Calculated properties

With DD-PBE0 on HSE06 geometries, we obtain for Al on Ga's site next to interstitial O in β-Ga2O3 [C2/m] (charge -1, spin 1/2, on the Ga site with 6 O at a mean 2.00 Å, about C1 symmetry, nucleus: Ga with 6 O at 1.93 to 2.19 Å, 2.49 Å from the atom with the most spin) (remark: this charge is never the stable one) a ⁶⁹Ga quadrupole coupling constant of 23.8 MHz and a spin density integrated over the atom's Voronoi cell of -0.006 electrons.
Calculations on MnP-type palladium monosilicide with GGA-PBEsol (remark: not checked against measurements) yield a total Fermi surface area, summed over both spins of 22.2 Å⁻², an average Fermi velocity of 8.06 ×10⁵ m/s and a density of states at the Fermi level of 0.257 states/(eV atom).
With CCSD(T)//PBE0-D3(BJ), we obtain for the gas-phase reaction SiMe(OMe)3 + H2O → Si(OH)(OMe)3 + CH4 (remark: not checked against measurements; the barrier from the reactants' complex may be much higher) a ΔH‡ (298 K), one step, relative to separated reactants of 172.3 kJ/mol.
Calculations on an interstitially incorporated H2 molecule in amorphous-phase InGaZnO4 (void-adjacent sites (mean), Fermi energy at the CB minimum, w.r.t. H2 gas) with HSE (remark: a learned potential made the glass; not checked against measurements) yield a defect formation energy for undissociated H2 at charge 0 of 0.20 eV.
Calculations on SiMe3Cl adsorbed on Si(111), with one CH3 on each top Si atom (not dissociated, surface concentration 0.87E14 cm-2) with rev-vdW-DF2//r2SCAN+rVV10 (remark: not checked against measurements) yield an adsorption energy E_ads (negative = exothermic) of -0.29 eV.
Calculations on the reaction C3H9Si* + H2O → C3H10OSi + H* at a full inhibitor layer of chlorotrimethylsilane (bound by SiMe3Cl + H* → SiC3H9* + HCl; 2.5 per nm²) on amorphous HfO2 with 6.7×10¹⁴ OH/cm² (A = 1.19 nm² per cell) with r2SCAN+rVV10 (remark: one patch of a glass that a learned potential made) yield a final-state (FS) bond length of the new H–O bond of 0.96 Å.
With r2SCAN+rVV10, we obtain for SiMeCl3 adsorbed on bare Ge(100), with buckled dimers (p(2×2)) (not dissociated, surface concentration 0.78E14 cm-2) (remark: at best metastable, as a reacted form is lower in r2SCAN+rVV10) an energy cost of deforming the surface to its adsorbed geometry of 0.01 eV, an adsorbate deformation energy of 0.01 eV, an adsorbate-surface interaction energy relative to the deformed fragments of -0.50 eV and a non-local van der Waals contribution to the adsorption energy of -0.32 eV.
With HSE, we obtain for γ-TiAl [P4/mmm] (remark: not checked against measurements) a Sharvin conductance per unit area through the (001) plane of 0.654 ×10¹⁵ S/m², a Sharvin conductance per unit area through the (100) plane of 0.781 ×10¹⁵ S/m², a Sharvin conductance per unit area through the (110) plane of 0.821 ×10¹⁵ S/m², a Sharvin conductance per unit area through the (101) plane of 0.778 ×10¹⁵ S/m², a Sharvin conductance per unit area through the (111) plane of 0.819 ×10¹⁵ S/m² and a direction-averaged specific Sharvin conductance of 0.778 ×10¹⁵ S/m².